{"formula": "Na₅H₁₃C₄P₂O₁₆", "sg": "C2/c, no. 15", "xc": "r2SCAN", "G-modulus [GPa]": 16, "Young's modulus E [GPa]": 43}
{"formula": "K2DyCl5", "sg": "Pnma", "xc": "r2SCAN+rVV10", "bulk modulus B [GPa]": 26}
{"formula": "Ti₄Zn₃Ga", "sg": "Pmmm, no. 47", "case": "spin-unpolarized", "xc": "r2SCAN", "D_calc [g cm⁻³]": 6.22, "E_coh [eV atom⁻¹]": 3.56, "N(EF) [per eV per atom]": 0.964}
{"formula": "orthorhombic MnCoSi", "case": "(101) surface", "xc": "r2SCAN", "DFT-r2SCAN adsorption energy of atomic fluorine [eV]": -1.568}
{"formula": "La7ScTi8Sb8O48", "sg": "P312", "xc": "r2SCAN", "G-modulus [GPa]": 39, "Young's modulus E [GPa]": 105}
{"formula": "Ag₂ZnGeTe₄", "sg": "I-4, no. 82", "case": "Ga-on-Ge substitution", "xc": "the study of a defect (r2SCAN+rVV10, against HSE06's band edges)", "defect formation energy E_f (EF at midgap, most favorable chemical potentials) [eV]": 0.14}
{"formula": "Mo₆Fe₃NiN₂", "sg": "P2₁, no. 4", "case": "(100) surface", "xc": "r2SCAN", "remark": "on (100), with the saddle 1.04 eV below the gas", "r2SCAN activation energy for NH₃ dissociation from the gas phase [eV]": 0.00}
{"formula": "MnNi₄Zn₃", "sg": "P4/mmm, no. 123", "xc": "r2SCAN", "E_form [eV atom⁻¹]": -0.25}
{"formula": "K₃SnO₃(NH₂)", "sg": "P-1, no. 2", "xc": "r2SCAN", "D_calc [g cm⁻³]": 3.09, "energy above the convex hull of competing phases [meV atom⁻¹]": 44, "E_coh [eV atom⁻¹]": 3.60}
{"formula": "La₄Pt₃Te", "sg": "Cmcm, no. 63", "xc": "r2SCAN", "computed band gap Eg [eV]": 0.00}
{"formula": "NaPt₂Zn₄", "sg": "P4₂/mnm, no. 136", "case": "(310) surface", "xc": "r2SCAN", "surface formation energy [J/m^2]": 0.91}
{"formula": "TcSb2", "sg": "Pnnm", "xc": "r2SCAN", "computed band gap Eg [eV]": 0.00}
{"formula": "Ir₂SnSb", "sg": "P-6m2, no. 187", "case": "(11-20) surface", "xc": "r2SCAN+rVV10", "surface formation energy [J/m^2]": 1.74}
{"formula": "TiV2O4", "sg": "Fd-3m", "case": "(311) surface", "xc": "r2SCAN+U+rVV10", "surface formation energy [J/m^2]": 1.84}
{"formula": "Fe4O5", "sg": "Cmcm", "case": "(130) surface", "xc": "r2SCAN+U", "H₂O adsorption energy (ΔE_ads) at a cationic metal or metalloid center [eV]": -0.73, "NH₃ adsorption energy (ΔE_ads) at a cationic metal or metalloid center [eV]": -0.83, "E_ads(H₂O) − E_ads(NH₃) on a metal or metalloid ion [eV]": 0.10}
{"formula": "zinc blende gallium monophosphide", "sg": "F-43m, no. 216", "measured": "density 4.13 g/cm³ (theoretical density), cohesive energy 163 kcal/mol", "xc": "r2SCAN", "D_calc [g cm⁻³]": 4.12, "energy above the convex hull of competing phases [meV atom⁻¹]": -455, "E_coh [eV atom⁻¹]": 3.64}
{"formula": "Ba₂HoCu₂CoO₇", "sg": "Pmmm, no. 47", "case": "C interstitial defect", "xc": "r2SCAN+U", "remark": "4f moments left out", "E_bind (single C interstitial) [eV]": 0.03, "ΔV on adding one C atom [Å3]": 35.9, "change in total magnetic moment of the cell on adding one C atom [μ_B]": 0.00}
{"formula": "BaPt3In2", "sg": "P6/mmm", "case": "(20-21) surface", "xc": "r2SCAN", "surface formation energy [J/m^2]": 0.90}
{"formula": "Ti3B2", "sg": "P4/mbm", "xc": "PBEsol", "bulk modulus B [GPa]": 190}
{"formula": "K2TeO4", "sg": "I4/mmm", "xc": "HSE06", "computed band gap Eg [eV]": 3.02}
{"formula": "YBiTe₃", "sg": "R-3m, no. 166", "case": "(0001) surface, slab: large", "xc": "the study of adsorption in HSE06 (starting from r2SCAN+rVV10's structures)", "CO adsorption energy (HSE06) [eV]": 0.02}
{"formula": "ScInSe₂", "sg": "R-3m, no. 166", "xc": "r2SCAN", "D_calc [g cm⁻³]": 5.17, "energy above the convex hull of competing phases [meV atom⁻¹]": 40, "E_coh [eV atom⁻¹]": 4.23}
{"formula": "Al₂SiO₅", "sg": "Pnnm, no. 58", "measured": "shear modulus 100.4 GPa (andalusite, single crystal, Voigt average from single-crystal constants, Brillouin scattering); Al2SiO5 (sillimanite, Pnma): Young's modulus 235.9 GPa", "xc": "r2SCAN", "G-modulus [GPa]": 98, "Young's modulus E [GPa]": 243}
{"formula": "antiperovskite Sc₃SnC", "xc": "r2SCAN", "D_calc [g cm⁻³]": 4.77, "energy above the convex hull of competing phases [meV atom⁻¹]": -123, "E_coh [eV atom⁻¹]": 5.49, "N(EF) [per eV per atom]": 0.51}
{"formula": "Ni₃RhGe₄", "sg": "P2₁/m, no. 11", "xc": "r2SCAN", "net magnetic moment μ [μB/atom]": 0.00}
{"formula": "Pb5Nb3O12F", "sg": "P63/m", "case": "(0001) surface", "xc": "the study of adsorption in HSE06+D4 (starting from r2SCAN's structures)", "ΔE_ads of H (HSE06-D4) [eV]": 0.62}
{"formula": "Mg2Pd4CdTl", "sg": "Pbam", "case": "(041) surface", "xc": "the study of a molecule's splitting in DFT (r2SCAN, on a path from the gas that only a learned potential relaxed)", "remark": "on (041)", "r2SCAN activation energy for H₂ dissociation from the gas phase [eV]": 0}
{"formula": "La₂PtCu", "sg": "Pmc2₁, no. 26", "case": "neutral Cu vacancy, in the copper-rich limit", "xc": "r2SCAN", "formation enthalpy [eV]": 0.60}
{"formula": "La₄O", "sg": "Pm-3m, no. 221", "xc": "r2SCAN+rVV10", "G-modulus [GPa]": 25, "Young's modulus E [GPa]": 64}
{"formula": "CoTiAs₂O₆", "sg": "C2/c, no. 15", "xc": "r2SCAN+U", "D_calc [g cm⁻³]": 4.51, "energy above the convex hull of competing phases [meV atom⁻¹]": 75}
{"formula": "Ti₇MoN₈", "sg": "Fm-3m, no. 225", "case": "(100) surface", "xc": "PET-MAD", "E_ads(H₂O, molecular) (MLIP energies and geometries) [eV]": -0.60}
{"formula": "Ta₄W₂Mo₃", "sg": "P-3m1, no. 164", "xc": "r2SCAN", "G-modulus [GPa]": 91, "Young's modulus E [GPa]": 245}